## Ca$_{2}$LaYMg$_{2}$Ta$_{2}$O$_{12}$ [P1]
r2SCAN results
V/N: 12.1 A^3/atom

## Sc$_{2}$WN$_{4}$ [Pmma]
r2SCAN results
V/N: 12.7 A^3/atom

## ordered InAs$_{0.875}$P$_{0.125}$ [F-43m]
DD-r²SCANH with spin-orbit coupling results
calculated band gap: 0.46 eV

## Mn$_{2}$HfTe$_{4}$ [P2/m]
HSE06 results
calculated band gap: 0.59 eV